DFT results

atomic Cl adsorbed on Si(100)-(2×1), with one H on each dimer atom, areal density of adsorbates: 0.85 nm⁻² by r²SCAN+rVV10 (remark: a bond of the surface opens) => adsorbate-induced shift of the vacuum level 0.16 eV, absolute Hirshfeld spin moment of the adsorbate 0.06 μ_B